crystal  space group  system  theory  mean atomic volume [Å^3/atom]
GaBNAs  P-6m2, #187  2 GPa  r2SCAN+rVV10  15.2